First-principles data

We ran r2SCAN+rVV10 on RaAtBr (Pnma) and found that its field gradient Vzz (Ra) is 5.83 ×10²¹ V/m², its field gradient's asymmetry (Ra) is 0.92, its field gradient Vzz (At) is -14.6 ×10²¹ V/m², its field gradient's asymmetry (At) is 0.10, its field gradient Vzz (Br) is 2.84 ×10²¹ V/m² and its field gradient's asymmetry (Br) is 0.10. When NaTl2YF6 (C2/m) is calculated with DFT-r2SCAN, the field gradient Vzz (Na) is 0.153 ×10²¹ V/m², the field gradient's asymmetry (Na) is 0.50, the quadrupole coupling size (Na) is 0.385 MHz, the highest NQR line (Na) is 0.200 MHz, the field gradient Vzz (Tl) is -2.63 ×10²¹ V/m² and the field gradient's asymmetry (Tl) is 0.30. We ran DFT-r2SCAN on ZrNb4Ir5 (P4/mmm) and found that its field gradient Vzz (Zr) is -7.49 ×10²¹ V/m², its field gradient's asymmetry (Zr) is 0.00, its quadrupole coupling size (Zr) is 31.9 MHz and its highest NQR line (Zr) is 9.56 MHz. We ran r2SCAN+rVV10 on C20H14CdO10 (P-1) and found that its field gradient Vzz (Cd) is 10.7 ×10²¹ V/m² and its field gradient's asymmetry (Cd) is 0.47.